Simulation summary

When TiMo<sub>3</sub> (P4/mmm) is calculated with OFR2, the volume per atom is 15.4 A^3/atom.
We ran rVV10 on GaSF (R3m) (at 6 GPa) and found that its volume per atom is 17.3 A^3/atom.